Mg3Zn3S2Se4 [P3m1], at 4 GPa | WC | theoretical band gap: 2.1 eV
rhombohedral PdCo2Ni2Si10 [#160], under an applied pressure of 3 GPa | HSE | theoretical band gap: 0.0 eV
orthorhombic LuZrSi2 [#38], keeping the YLuSi2 lattice | LDA | density of states N(E) averaged over approximately EF ± 0.2 eV: 0.500 states/eV per atom | mean carrier speed at the Fermi energy: 3.583 10⁵ m/s
tetragonal yttrium orthoferrite [#99] | GGA-PBEsol (remark: not the ground state) | density of states N(E) averaged over approximately EF ± 0.2 eV: 0.500 states/eV per atom | spin polarization around the Fermi energy: -58.51 % | maximum spin magnetic moment on a single atom: 3.610 Bohr magnetons | energy relative to the R-3c phase: 171.5 meV atom⁻¹
trigonal Ca2SeF2 [#164] | r²SCAN | Voigt–Reuss–Hill shear modulus: 38.39 GPa | Hill-averaged Young's modulus: 96.27 GPa | elastic modulus C11: 102.3 GPa | elastic modulus C12: 35.97 GPa | elastic modulus C13: 46.51 GPa
In2CS [I-42d] | MS2 | formation energy from the elements: 0.1 eV per atom
tetragonal Ag7Cu [#123], +2% biaxial (110) strain at constant perpendicular cell length | r²SCAN | average nearest-neighbour interatomic distance: 2.837 Å | distance from copper to the closest atom in its first coordination shell: 2.693 Å | maximum first-shell Cu–neighbour separation r_max: 2.942 Å
LiLuNiPb [F-43m], +1.5% biaxial strain in the (001) plane | MS-B86bl | strain energy: 3.226 meV atom⁻¹ | direction-averaged in-plane stress σip (positive for tension): 2.350 GPa
rhombohedral bismuth telluride [#166], uniaxial ε_[0001] = +2.4%, ε⊥ = 0 | LDA (remark: doubtful: the gap is so narrow that the bands may be inverted) | mh* (harmonic average over directions): 0.072 m₀ [observed: unstrained Bi2Te3 (R-3m): hole mass 0.2 m_e (300 K)]
NaAg2AlF6 [Fm-3m], at 1.5 GPa | TASK (remark: doubtful) | mh* (harmonic average over directions): 2.774 m₀
triclinic W4S6TeSe [#1] | r²SCAN+D3(BJ) | theoretical smallest valence-to-conduction band gap at the same k-point: 1.650 eV
Sn2Ge11Si [R3m] | SOGGA (remark: doubtful) | density of states N(E) averaged over approximately EF ± 0.4 eV: 0.151 states/eV per atom